Computed values

- monoclinic LaScHf$_2$O$_7$ (lanthanum scandium hafnium oxide) in C2/c, #15, ordered C2 structure with 33% unlike-atom pairs: revPBE (remark: doubtful: it includes the strain energy of another functional's geometry) energy relative to the C2 order with 100% unlike pairs 31.28 meV/atom
- monoclinic Ge$_2$O$_8$SiZr in C2, #5, ordered C2 structure with 50% unlike-atom pairs: DFT-r2SCAN (remark: doubtful: it includes the strain energy of another functional's geometry) energy relative to the C2 order with 100% unlike pairs -2.973 meV/atom
- triclinic GeO$_8$Si$_2$Zr in P1, #1: DFT-PBE (remark: doubtful: it includes the strain energy of another functional's geometry) energy relative to the C2 order with 100% unlike pairs -1.162 meV/atom
- monoclinic LuO$_7$ScSi$_2$ in C2/c, #15, ordered C2 structure with 33% unlike-atom pairs: DFT-r2SCAN (remark: doubtful: a label or description may not fit the structure that was computed) energy relative to the C2 order with 100% unlike pairs 9.707 meV/atom